Ni (space group No. 225), close-packed A-step edge (square microfacet) on the (111) face, no reconstruction, monolayer-high, from the (223) vicinal surface with 9.9 Å wide terraces / r2SCAN+rVV10 on rescaled PBEsol geometries (remark: this method missed its lab check) / ledge formation energy per edge repeat unit: 473 meV / step formation energy β per unit length: 192.8 meV/Å
hexagonal 2H-MoSe<sub>2</sub> (P63/mmc) with Se sites 1.56% occupied by Cl (5.0×10²⁰ dopants/cm³), bulk van der Waals crystal, ordered neutral dopants, lattice fixed at undoped-host r2SCAN+rVV10 values, 3m site / r2SCAN+rVV10 (remark: not checked against measurements; another form is close in energy, and other methods may prefer it; the moment in the relaxation may come from a coarse k-mesh) / net magnetic moment per dopant: 0.27 Bohr magnetons
Si DB backed by three O atoms near the Si<sub>0.75</sub>Ge<sub>0.25</sub>(110)/SiO<sub>2</sub> interface, Si<sub>0.75</sub>Ge<sub>0.25</sub> strained to Si, 4.3 Å into the amorphous SiO2 from interface 2, total charge 0, reaction: Si-Cl + H2O → Si-OH + HCl / HISS + transition-state theory with a kT/h prefactor (remark: one path at one site in one model; an end point may not be fully relaxed; not checked against measurements) / log10 of the ZPE-corrected reverse rate constant in s⁻¹ at 125 °C: 4.8 / log10 of the ZPE-corrected reverse rate constant in s⁻¹ at 400 °C: 8.4
triply charged cation [Cr(C<sub>2</sub>H<sub>8</sub>N<sub>2</sub>)<sub>2</sub>(H<sub>2</sub>O)<sub>2</sub>]³⁺ in water, octahedral, quartet, ligand bound by 4 amine N; ligand, in any protonation state: ethylenediamine / B3LYP-D4/C-PCM with 12 explicit outer waters / d<sub>av</sub>(Cr–N_amine): 2.084 angstrom / ⟨r(Cr–OH2)⟩: 2.006 angstrom / count of donated hydrogen bonds to outer-sphere water: 9 / no. of H-bonds accepted from outer H₂O: 1
In<sub>2</sub>O<sub>3</sub>(111) (bixbyite, Ia-3, fluorinated surface, 3.4 F/nm²), ligand transfer F* + SOCl2 → Cl* + SOFCl, which hands Cl to a top In atom (originally bonded to 3 O and 3 F), simulation cell with a 1.78 nm² cross-section parallel to the surface / RPBE//r2SCAN+rVV10 (remark: not checked against measurements; the reagent may bind far more strongly at the surface's O) / binding energy of the reactant on the surface before reaction (negative if bound): 0.24 eV
gaseous AsHCl2, name: dichloroarsine / binary-encounter-Bethe (BEB) theory on G0W0 levels//ωB97X-D3(BJ) (remark: not checked against measurements) / total ionisation cross section σ<sub>ion</sub> for 100 eV electrons: 10.5 Å² / total ionisation cross section σ<sub>ion</sub> for 200 eV electrons: 7.91 Å² / total ionisation cross section σ<sub>ion</sub> for 500 eV electrons: 4.45 Å² / total ionisation cross section σ<sub>ion</sub> for 1000 eV electrons: 2.64 Å²
HCOOH* dissociation into HCO* and OH* on F-precovered Mo(321) (10.8 F/nm²), 1.11 nm² of surface per periodic cell / optB88-vdW//rev-vdW-DF2 (remark: the same calculation in rev-vdW-DF2 missed its lab check on clean surfaces' barriers; any barrier to entering the layer is left out) / transition-state energy relative to the gas-phase reactant: -0.22 eV
Cu(CH3N(CH2)CH2CH(CH3)O) adsorbed on Al/Cu-terminated θ-CuAl2(101) / rev-vdW-DF2 (remark: the surface itself rearranges) / shortest adsorbate-to-substrate Cu–Al bond distance: 2.42 angstrom / shortest Cu(adsorbate)–Cu(surface) bond length: 2.54 angstrom / shortest adsorbate-to-substrate C–Al bond distance: 2.43 angstrom / shortest adsorbate-to-substrate N–Al bond distance: 1.99 angstrom / shortest adsorbate-to-substrate O–Al bond distance: 1.82 angstrom / shortest adsorbate-to-substrate O–Cu bond distance: 2.07 angstrom
MgO (space group Fm-3m), N on O's site next to N on O's site, charge +2, spin 1, about D2h symmetry, nucleus: Mg with 4 O at 1.91 to 2.17 Å and 2 N at 2.01 to 2.03 Å, 2.01 Å from the atom with the most spin, mean of 2 alike / DD-PBE0 on HSE06 geometries (remark: the isotropic part lacks core polarization) / A<sub>iso</sub>(²⁵Mg): 3.77 MHz / axial component b of the ²⁵Mg hyperfine tensor (A<sub>∥</sub> = A<sub>iso</sub> + 2b): -0.51 MHz
amorphous Si<sub>3</sub>N<sub>4</sub> with NH<sub>2</sub> and NH surface densities of 4.3 and 4.3 nm⁻², etch step (*N)3SiF + HF(g) + HF(g) → (*N)2SiF2 + *NH + HF(g) (HF breaking the Si-N back bond, with a second HF as the proton's relay), Si center, neighbors before reaction F (1.60 Å), N (1.73 Å), N (1.76 Å) and N (1.78 Å), scission of the 1.78 Å bond, 1.16 nm² cell / RPBE//r2SCAN+rVV10 (remark: r2SCAN+rVV10 missed its lab check on barriers; a higher saddle may lie on the way; a proton is already shared or passed in the adsorbed state; its edge-sharing tetrahedra may be unusually reactive; one patch of a glass that a learned potential made; one site of one small amorphous model; the surface is metastable, as it has a lower form) / E<sub>a</sub> (from the adsorbed state): 0.92 eV
diamond-cubic Ge (space group Fd-3m), Ni on Ge's site, in its lowest form at each charge / r2SCAN (remark: the spin is unsure) / E(1-/2-) - E<sub>VBM</sub>: 0.34 eV / pressure coefficient of the (-1/-2) charge transition level with respect to the valence band edge: 20 meV/GPa / pressure coefficient of the depth of the (-1/-2) charge transition level below the conduction band edge: 26 meV/GPa; vs measured: Ge (Fd-3m): defect level above the valence band 0.22 eV (for Ni, double acceptor, first ionisation level)
Rh(OH)<sub>2</sub>Cl + H<sub>2</sub>O → Rh(OH)<sub>3</sub> + HCl (gas-phase protonolysis) / ωB97X-D3(BJ) / length of the reacting Rh–Cl bond in the first reactant: 2.22 angstrom / MBO of the reacting Rh–Cl bond in reactant 1: 0.97 / first reactant's Hirshfeld charge on rhodium: 0.56 e / H–O interatomic distance for the bond undergoing reaction in the second reactant: 0.96 angstrom / Mayer bond order of the second reactant's reacting hydrogen–oxygen bond: 1.00
bare β-Ga2O3(010), etch step *OH + *OH → *O + H2O(g) (H2O forming from OH and a neighbouring OH; once the site has reacted with 2 HF), 1.37 nm² cell / r2SCAN+rVV10 (remark: not checked against measurements; other bonds change too; the initial surface may have a lower form; the surface is metastable, as it has a lower form) / reaction energy (to the separated products, at the best site found): 2.42 eV
IrSi (space group No. 62), migration of the helium interstitial, He displaces a lattice Si atom and takes its site en route, slowest direction [001] / r2SCAN + harmonic transition-state theory (remark: not checked against measurements; the barrier within one plane is at rougher settings; one hop wasn't confirmed by a DFT saddle, so a barrier may be higher; most of the impurity would be trapped at vacancies, so a measured diffusivity would be lower) / common logarithm of the diffusion constant in m² s⁻¹ at 100 °C: -26.1 / common logarithm of the diffusion constant in m² s⁻¹ at 400 °C: -16.8 / common logarithm of the diffusion constant in m² s⁻¹ at 800 °C: -12.4 / activation energy for diffusion from the Arrhenius slope at 400 °C: 1.55 eV / log10 of the diffusion pre-exponential factor D<sub>0</sub> (m²/s) at 400 °C: -5.2
substitutional carbon (C_O) with additional hydrogen near the a-HfO<sub>2</sub>/a-InGaZnO<sub>4</sub> heterointerface, distance from interface 1 into the amorphous InGaZnO<sub>4</sub>: 0.9 Å / TASK (remark: one site in one model; a metastable level in HSE06; includes a wider rearrangement of the stack; an unsure charge correction; the same calculation in HSE06 missed its lab check) / E(+4/+3) − E<sub>V</sub>, with E<sub>V</sub> of amorphous InGaZnO<sub>4</sub>: 1.45 eV
the reaction Rh(MeCp)(chd)* → Rh(cyclo[CH2CHCHCHCHCH])(MeCp)* + H* on Rh(100), chd: 1,3-cyclohexadiene / harmonic transition-state theory on RPBE//rev-vdW-DF2 (remark: a bond is so stretched that an adsorbate may be little more than its pieces; a lower path, on which other bonds change too, may exist) / log10 of the reverse rate constant in s⁻¹ at 300 °C, per site at unit coverages: -10.4
AlN, Mg<sub>Al</sub>–Y<sub>Al</sub> pair, charge +1, spin 1, about C1 symmetry, nucleus: Al with 4 N at 1.86 to 1.90 Å, 3.31 Å from the atom with the most spin / HSE06 (remark: the isotropic part lacks core polarization) / ²⁷Al isotropic hyperfine coupling constant: -14.7 MHz / ²⁷Al anisotropic hyperfine constant b (A∥ = a + 2b): 0.49 MHz
monoclinic ZrO2 (space group P21/c), C on O's site next to Si on Zr's site, charge +3, spin 1/2, on the O site with 3 Zr at a mean 2.09 Å, about C1 symmetry, nucleus: Si with 4 O at 1.71 to 1.84 Å and 1 C at 1.85 Å, part of the defect, 1.85 Å from the atom with the most spin / PBEsol on HSE06 geometries (remark: the isotropic part lacks core polarization) / ²⁹Si isotropic hyperfine coupling constant: -58.7 MHz / silicon-29 dipolar hyperfine coupling constant (A∥ − A<sub>iso</sub>)/2: -4.87 MHz
amorphous SiO<sub>2</sub> slab bearing 4.1 OH per square nanometer of surface, band of the Si-O stretch of OH bonded to Si (mixed with the motion of the slab's own bonds; the higher in wavenumber of 2 such; one mode per cell) at the reacting site before the step O-H* + O-Si(nPr)Cl2* → (O)2Si(nPr)Cl* + HCl (earlier: Si(nPr)Cl3 binds at O-H and loses Cl as HCl), cell covering 1.5 square nanometres / rev-vdW-DF2 (remark: such values missed their lab check in r2SCAN+rVV10; one small patch, and a learned potential made the glass) / harmonic normal-mode frequency: 964 cm-1
CH<sub>3</sub>* on Al/Ru-terminated RuAl(110) / rev-vdW-DF2 (remark: this method missed its lab check on binding energies) / harmonic free energy of adsorption at 10 Pa and 200 °C: -0.99 eV / harmonic free energy of adsorption at 10 Pa and 300 °C: -0.74 eV / harmonic free energy of adsorption at 10 Pa and 400 °C: -0.50 eV
Sc in place of one Ni atom 4.0 Å below the Ni/Si-terminated NiSi(111) surface, axes b < a < c / r2SCAN+rVV10 on rescaled rev-vdW-DF2 geometries (remark: the same calculation in rev-vdW-DF2 missed its lab check on pure metals; metastable, as a structure with a displaced host atom lies lower) / energy to replace one nickel atom with scandium, using solid scandium and ferromagnetic solid nickel as reservoirs: 2.05 eV
the aqueous oxidation of the Si-Si bond of Si(SiH3)F2-SiH3 (a cluster model of silicon) by HO2⁻, 6 further explicit waters, etchant at 1 mol/L, multistep oxidation / ωB97M-V/SMD//B3LYP-D4 (remark: this method missed its lab check; no saddle was found, so a constrained structure stands in for it) / free energy of the Si–O bond-forming transition state TS1 relative to the isolated reactants at 25 °C: 19.1 kJ mol⁻¹
interfacial diffusion of Hf along the Ti-terminated Cu(111)–TiN(111) coincidence boundary, surface cell ratio 4:3, misorientation 30°, ε1 = -2.4% and ε2 = -2.4% in TiN / RPBE (remark: the same calculation in r2SCAN missed its lab check; an idealized interface; may depend on the cell's width) / Hf interstitial(cy) migration barrier along [-101]: 1.61 eV / Hf interstitial(cy) migration barrier along [1-21]: 1.61 eV
amorphous In-Zn mixed oxide with a molar In-to-Zn ratio of 1:5, O atom (bonded to 1 In and 3 Zn; 3.39 Å from the defect) at an O vacancy holding two H (charge 0; as two H on metals; the missing O was bonded to 2 In and 2 Zn; nearest metals Zn at 2.1 Å, Zn at 2.1 Å, In at 2.2 Å, In at 2.8 Å and Zn at 3.2 Å) / LAK on r2SCAN geometries (remark: such values missed their lab check; a learned potential made the glass) / ¹⁷O quadrupolar coupling constant C_Q: -2.35 MHz